Calculated properties

Formula; Space group; Functional; Result; experimental value
Dy3Zn11; Immm; r2SCAN meta-GGA; "stiffness coefficient c44 57.2 GPa; stiffness coefficient c55 39.9 GPa; stiffness coefficient c66 58.4 GPa"; -
CaCdBr4; C2/m; r2SCAN+rVV10; calculated direct gap Eg^dir 3.58 eV; -
Ta3IrN; Cmcm; r2SCAN meta-GGA; "reflectivity at 450 nm 51 %; reflectivity at 550 nm 54 %; reflectivity at 633 nm 56 %; reflectivity at 650 nm 57 %"; -
HoRhSn; P-62m; r2SCAN meta-GGA; E_f -0.98 eV per atom; -
Ba2Cu2In; C2/c; r2SCAN meta-GGA; "bare plasma frequency ωpl 2.56 eV; root-mean-square Fermi velocity 3.24 ×10⁵ m/s; figure of merit ρ0λ 26.3 ×10⁻¹⁶ Ω m²; minimum plasma frequency 2.30 eV; largest principal value of ωp 2.78 eV; ρλ along the most favorable axis 22.5 ×10⁻¹⁶ Ω m²"; -
NaTl2NpBr8; P2/m; r2SCAN+rVV10; "minimum neptunium–bromine bond distance d_min 2.75 Å; minimum sodium–bromine bond distance d_min 2.89 Å; minimum thallium–bromine bond distance d_min 2.94 Å"; -
Li2GaBS4; I-4; r2SCAN meta-GGA; "⟨V_Bader⟩(Li) 3.7 Å^3; ⟨V_Bader⟩(Ga) 12.5 Å^3; ⟨V_Bader⟩(B) 3.8 Å^3; ⟨V_Bader⟩(S) 28.9 Å^3"; -
Zr2NiCu3Si4; P-4m2; r2SCAN meta-GGA; bulk elastic modulus 163 GPa; -
MnFeSb; Pnma; r2SCAN meta-GGA; DOS at the Fermi level 0.32 per eV per atom; -
La5Sn13; Immm; r2SCAN meta-GGA; V/N 29.3 Å³ per atom; -
C12H18N4O6U; P-1; HSE06 hybrid DFT; calculated band gap Eg 3.40 eV; -
U3Bi4; I-43d; r2SCAN+rVV10; "bare plasma frequency ωpl 1.39 eV; root-mean-square Fermi velocity 1.71 ×10⁵ m/s; figure of merit ρ0λ 48.8 ×10⁻¹⁶ Ω m²"; -
CsNaOsCl6; C2; r2SCAN+rVV10; magnitude of the Os spin magnetic moment with spin-orbit coupling 1.11 μ_B; -
RbCuVTe3; P2_1/m; r2SCAN+rVV10; "hole mass along the b-axis 2.3 m₀; m* of holes at 3° from the c-axis 3.4 m₀; hole effective mass at 3° from the normal to the bc plane 19 m₀"; -
Y6ScZn2; C2/m; r2SCAN meta-GGA; "ρλ along the worst axis 39.6 ×10⁻¹⁶ Ω m²; current spin polarisation P 6 %"; -
PdP2; C2/c; HSE06 hybrid DFT; "calculated direct gap Eg^dir 1.39 eV; calculated energy gap including spin-orbit interaction 0.99 eV"; band gap = 0.65 eV